## trigonal MoSiGe [P3212, no. 153]
HISS results
computed Eg (direct): 1.177 eV

## Sc5N4 [R-3m]
rVV10 results
volume per atom: 13.2 Å^3/atom

## orthorhombic Sn3HfO8 [Immm, no. 71]
GGA-PBEsol results
lowest optical phonon frequency at Γ (imaginary shown as negative): 63.58 cm-1
κl,avg (300 K): 22.84 W/(m K)
average lattice thermal conductivity of the isotopically pure crystal at 300 K: 23.45 W/(m K)

## orthorhombic YSc2AlN4 [Pmmm, no. 47]
HSE results
computed Eg (direct): 1.340 eV

## CoPSe [P213]
HSE results
computed energy band gap: 1.69 eV

## tetragonal Ta2SiP3 [P-4m2, no. 115]
GGA-PBEsol results
remark: without LO-TO splitting
highest optical phonon frequency at Γ: 385 cm-1

## orthorhombic Hf2RuN3 [Immm, no. 71]
r2SCAN+SOC results
remark: doubtful: it includes the strain energy of another functional's geometry
ΔEf: -1.19 eV/atom

## TaW5 [Cmmm]
r²SCAN results
density of electronic states g(E) within roughly 0.2 eV on either side of the Fermi level: 0.333 states/eV per atom
modulus of rigidity (Hill average): 139.6 GPa
VRH Young's modulus: 362.6 GPa
ν (Hill average): 0.299
longitudinal sound velocity vl (polycrystalline): 5.084 km s⁻¹
polycrystalline shear wave velocity: 2.724 km s⁻¹

## InGa2Al3Sb6 [P3m1], at 4 GPa
DFT-LDA results
volume per atom: 27.6 Å^3/atom

## ZnGa2SnN4 [I-4]
HISS results
volume per atom: 12.1 Å^3/atom

## orthorhombic Ba2ScAlO5 [Imma, no. 74]
r²SCAN results
remark: doubtful
mh* (harmonic average over directions): 0.929 m0

## orthorhombic zinc germanium nitride, +2% uniaxial strain along [100], other dimensions held
r²SCAN results
low-frequency dielectric constant: 10.4